Calculated properties

When Ba4Te3Se in Pmmm is calculated with r²SCAN+rVV10, the bulk modulus is 34 GPa.

We ran r²SCAN+U+rVV10 on MnPaBr6 in R-3 and found that its m_e* (∥ ab) is 7.3 mₑ and its electron effective mass along c is 4.2 mₑ.